We ran r2SCAN on Y3Ni4 (Immm) and found that its Y 4d partial density of states at the Fermi level per eV per Y atom is 0.61 and its Ni 3d partial density of states at the Fermi level per eV per Ni atom is 0.60.
We ran r2SCAN+U shifted to the HSE06 gap on monoclinic F6KLi2Mo (C2) and found that its static index of refraction (electronic only) is 1.44, its ion-clamped dielectric constant is 2.08, its index of refraction at 589 nm is 1.45, its long-wavelength birefringence is 0.010, its birefringence at a wavelength of 589 nm is 0.011 and its Abbe number is 68.
When tetragonal Mg4Sn5 (I4/mmm) is calculated with r2SCAN, the volume-normalized absorption cross section of a small nanosphere in water (400–700 nm) is 6.2 μm²/μm³ and the volume-normalized absorption cross section of a small nanosphere in water (700–1350 nm) is 1.2 μm²/μm³.
When triclinic Ni2RhS4 (P-1) is calculated with r2SCAN, the single-crystal elastic constant C24 is -11.9 GPa, the single-crystal elastic constant C25 is -1.7 GPa, the single-crystal elastic constant C26 is -19.0 GPa, the single-crystal elastic constant C34 is -13.2 GPa, the single-crystal elastic constant C35 is 22.8 GPa and the single-crystal elastic constant C36 is -3.4 GPa.
When orthorhombic LaRhSn (Pnma) is calculated with r2SCAN, the total DOS at the Fermi energy calculated with SOC is 0.29 per eV per atom.
We ran r2SCAN+rVV10 on orthorhombic AsS3Sc (Pnma) and found that its modulus of rigidity (G) is 20.5 GPa, its modulus of elasticity in tension is 50.2 GPa, its Poisson's ratio ν is 0.22, its ρ_calc is 3.23 g/cm3, its bulk modulus under hydrostatic loading is 24.9 GPa and its universal anisotropic index is 2.0.
When tetragonal HfMgPd2Sb2 (I-42d) is calculated with r2SCAN, the nearest-neighbour Hf–Pd distance is 2.70 Å, the nearest-neighbour Pd–Sb distance is 2.72 Å and the nearest-neighbour Mg–Pd distance is 2.78 Å.
When tetragonal Sb2Ta5V (P-4m2) is calculated with r2SCAN, the mean atoms-in-molecules (AIM) basin volume for Ta is 17.0 Å³, the mean atoms-in-molecules (AIM) basin volume for V is 12.4 Å³ and the mean atoms-in-molecules (AIM) basin volume for Sb is 22.4 Å³.